DFT results

α-cristobalite SiO2(101) with 4.9 F atoms per nm², ligand transfer F* + CH3COOH → CH3COO* + HF, which hands CH3COO to a top Si atom (originally bonded to 3 O and 1 F), 1.63 nm² cell; transition-state theory on HSE06-D3(BJ)//r2SCAN+rVV10 (remark: r2SCAN+rVV10 missed its lab check on barriers); log10 of the rate per vacant site in s⁻¹ for barrier crossing from the gas phase, 1 Torr and 150 °C: -5.8; log10 of the rate per vacant site in s⁻¹ for barrier crossing from the gas phase, 1 Torr and 250 °C: -4.7; log10 of the rate per vacant site in s⁻¹ for barrier crossing from the gas phase, 1 Torr and 350 °C: -3.8; log10 of the unimolecular rate constant in s⁻¹ at 150 °C, adsorbed state to transition state: 0.7; log10 of the unimolecular rate constant in s⁻¹ at 250 °C, adsorbed state to transition state: 2.7; log10 of the unimolecular rate constant in s⁻¹ at 350 °C, adsorbed state to transition state: 4.1